Computed values

KBiP₂Se₆ in Pc, no. 7 by r²SCAN+rVV10 => total magnetic moment per atom 0.0 Bohr magnetons per atom
AlKMo$_{2}$O$_{8}$ in P$\bar{3}$m1 by r2SCAN meta-GGA => total magnetic moment per atom 0.0 Bohr magnetons per atom
AlSO₂Cl₃ in P1̄, no. 2 by r²SCAN+D4 => total magnetic moment per atom 0.0 Bohr magnetons per atom
Mn$_{3}$MoO$_{6}$ in R3 by r²SCAN+U (remark: the magnetic order is undecided) => total magnetic moment per atom 0.5 Bohr magnetons per atom
HMgNi$_{3}$ in Pm$\bar{3}$m by r2SCAN meta-GGA => total magnetic moment per atom 0.2 Bohr magnetons per atom
GeO$_{4}$SrZn in I$\bar{4}$ by r2SCAN meta-GGA => total magnetic moment per atom 0.0 Bohr magnetons per atom
ClInSeSn in P4/nmm by vdW-DF3-opt2 => total magnetic moment per atom 0.0 Bohr magnetons per atom
Be$_{2}$C$_{2}$Th in P$\bar{3}$m1 by HSE06+D3 => total magnetic moment per atom 0.0 Bohr magnetons per atom
F$_{3}$Ga in R$\bar{3}$c by HSE06+D3 => total magnetic moment per atom 0.0 Bohr magnetons per atom
AlCsS$_{3}$Zn in Amm2 by DFT (PBEsol) => total magnetic moment per atom 0.0 Bohr magnetons per atom
Nb4NiSn2Si in I4/mcm by r2SCAN meta-GGA (remark: the magnetic order is undecided) => total magnetic moment per atom 0.0 Bohr magnetons per atom
Ca$_{2}$Hg$_{2}$Te in R$\bar{3}$m by r2SCAN meta-GGA => total magnetic moment per atom 0.0 Bohr magnetons per atom
Ba$_{2}$H$_{6}$NaTc in Fm$\bar{3}$m by DFT (PBEsol) => total magnetic moment per atom 0.0 Bohr magnetons per atom
TlF in Pmmn by r2SCAN meta-GGA => total magnetic moment per atom 0.0 Bohr magnetons per atom
P$_{3}$S$_{3}$Zn in P$\bar{1}$ by r²SCAN+rVV10 => total magnetic moment per atom 0.0 Bohr magnetons per atom
Cs$_{3}$FH$_{4}$Ni in P4/mmm by r²SCAN+rVV10 => total magnetic moment per atom 0.0 Bohr magnetons per atom